RPBE predicts that O at the Σ3 (111)[1-10] symmetric tilt grain boundary in fcc Al (one solute atom per 0.83 nm²) (remark: the same calculation in r2SCAN missed its lab check) has a minimum segregation energy over all sites, relative to an interstitial site in bulk Al (negative if bound) of -0.01 eV.